{"compound": "HZO (HfZrO4)", "space_group": "No. 7", "system": "S_O, polar orthorhombic phase, Hf and Zr in alternate (001) planes, charge +1, spin 1/2, on the O site with 2 Hf and 1 Zr at a mean 2.11 Å, about C1 symmetry, nucleus: O with 2 Hf at 2.07 to 2.20 Å and 1 Zr at 2.17 Å, 2.6 Å from the atom with the most spin", "method": "r²SCAN on HSE06 geometries", "remark": "this charge is never the stable one; in a test radical the isotropic part was over 25% off the all-electron value", "isotropic part of the ¹⁷O hyperfine tensor [MHz]": -27.3, "anisotropic ¹⁷O hyperfine coupling constant b (A∥ = a + 2b) [MHz]": -18.0}
{"compound": "monoclinic HfO2", "space_group": "P21/c", "system": "S on O's site next to interstitial Cu, charge +2, spin 1/2, on the O site with 3 Hf at a mean 2.08 Å, about C1 symmetry, nucleus: O with 1 Cu at 1.93 Å and 3 Hf at 2.12 to 2.26 Å, 1.93 Å from the atom with the most spin", "method": "DD-PBE0 on HSE06 geometries", "isotropic part of the ¹⁷O hyperfine tensor [MHz]": -37.7, "anisotropic ¹⁷O hyperfine coupling constant b (A∥ = a + 2b) [MHz]": -14.9, "C_Q(¹⁷O) [MHz]": -3.68, "atomic spin population (Voronoi partitioning) [electrons]": 0.083}
{"compound": "monoclinic gallium oxide", "system": "N_O–Li_Ga center, charge +1, spin 1, on the Ga site with 4 O at a mean 1.84 Å and the O site with 3 Ga at a mean 1.91 Å, about C1 symmetry, nucleus: O with 3 Ga at 1.80 to 1.95 Å, 2.67 Å from the atom with the most spin", "method": "r²SCAN on HSE06 geometries", "remark": "in a test radical the isotropic part was over 25% off the all-electron value", "isotropic part of the ¹⁷O hyperfine tensor [MHz]": -1.98, "anisotropic ¹⁷O hyperfine coupling constant b (A∥ = a + 2b) [MHz]": -2.79}
{"compound": "monoclinic zirconia", "space_group": "No. 14", "system": "Hg_Zr, charge -1, spin 1/2, about C1 symmetry, nucleus: O with 3 Zr at 2.15 to 2.25 Å and 1 Hg at 2.22 Å, 4.37 Å from the atom with the most spin", "method": "r²SCAN on HSE06 geometries", "remark": "this charge is never the stable one; in a test radical the isotropic part was over 25% off the all-electron value", "isotropic part of the ¹⁷O hyperfine tensor [MHz]": -32.4, "anisotropic ¹⁷O hyperfine coupling constant b (A∥ = a + 2b) [MHz]": -17.3}
{"compound": "alpha-Al2O3", "space_group": "R-3c", "system": "Ca on Al's site next to F on O's site, charge -1, spin 1/2, about C1 symmetry, nucleus: O with 4 Al at 1.86 to 1.98 Å, 1.91 Å from the atom with the most spin", "method": "DD-PBE0 on HSE06 geometries", "remark": "this charge is never the stable one", "isotropic part of the ¹⁷O hyperfine tensor [MHz]": -54.8, "anisotropic ¹⁷O hyperfine coupling constant b (A∥ = a + 2b) [MHz]": -3.45, "C_Q(¹⁷O) [MHz]": 2.33, "atomic spin population (Voronoi partitioning) [electrons]": 0.029}
{"compound": "α-quartz silica", "space_group": "No. 154", "system": "S_O–Ge_Si center, charge +1, spin 1/2, about C1 symmetry, nucleus: O with 1 Si at 1.63 Å and 1 Ge at 1.72 Å, 3.0 Å from the atom with the most spin", "method": "PBEsol on HSE06 geometries", "isotropic part of the ¹⁷O hyperfine tensor [MHz]": -3.95, "anisotropic ¹⁷O hyperfine coupling constant b (A∥ = a + 2b) [MHz]": -7.01, "C_Q(¹⁷O) [MHz]": -6.14, "atomic spin population (Voronoi partitioning) [electrons]": 0.042}
{"compound": "MgO", "space_group": "Fm-3m", "system": "N on O's site next to N on O's site, charge +2, spin 1, about D2h symmetry, nucleus: O with 6 Mg at 2.06 to 2.17 Å, 3.41 Å from the atom with the most spin, mean of 8 alike", "method": "HSE06 hybrid DFT", "isotropic part of the ¹⁷O hyperfine tensor [MHz]": -0.36, "anisotropic ¹⁷O hyperfine coupling constant b (A∥ = a + 2b) [MHz]": -0.41, "C_Q(¹⁷O) [MHz]": -0.81, "asymmetry parameter of the electric-field-gradient (EFG) tensor": 0.65, "atomic spin population (Voronoi partitioning) [electrons]": 0.003, "PAW-sphere p spin population of the atom [electrons]": 0.003}
{"compound": "cubic Y2O3", "space_group": "Ia-3", "system": "N on O's site next to Si on Y's site, charge -1, spin 1/2, on the Y site with 6 O at a mean 2.28 Å, about C1 symmetry, nucleus: O with 4 Y at 2.21 to 2.30 Å, 4.17 Å from the atom with the most spin", "method": "r²SCAN on HSE06 geometries", "remark": "this charge is never the stable one; in a test radical the isotropic part was over 25% off the all-electron value", "isotropic part of the ¹⁷O hyperfine tensor [MHz]": -15.5, "anisotropic ¹⁷O hyperfine coupling constant b (A∥ = a + 2b) [MHz]": -2.88}
{"compound": "hafnon (hafnium silicate)", "system": "H_i–La_Hf center, charge +2, spin 1, about C1 symmetry, nucleus: O with 1 Si at 1.65 Å and 1 Hf at 2.09 Å, with the most spin", "method": "r²SCAN on HSE06 geometries", "remark": "the defect's images may have set the spin's place; in a test radical the isotropic part was over 25% off the all-electron value", "isotropic part of the ¹⁷O hyperfine tensor [MHz]": -40.4, "anisotropic ¹⁷O hyperfine coupling constant b (A∥ = a + 2b) [MHz]": -40.8}
{"compound": "tetragonal germanium dioxide", "system": "N_O–N_O center, charge 0, spin 1, about C2h symmetry, nucleus: O with 3 Ge at 1.88 to 1.90 Å, 2.69 Å from the atom with the most spin, mean of 4 alike", "method": "HSE06 hybrid DFT", "isotropic part of the ¹⁷O hyperfine tensor [MHz]": -0.84, "anisotropic ¹⁷O hyperfine coupling constant b (A∥ = a + 2b) [MHz]": -1.17, "C_Q(¹⁷O) [MHz]": 7.83, "asymmetry parameter of the electric-field-gradient (EFG) tensor": 0.10, "atomic spin population (Voronoi partitioning) [electrons]": 0.011, "PAW-sphere p spin population of the atom [electrons]": 0.009}